Within PBEsol, Si: silicon with 4 Si added, in charge state +2, structure aa3b36 is found to have an E − E_initial of -0.55 eV.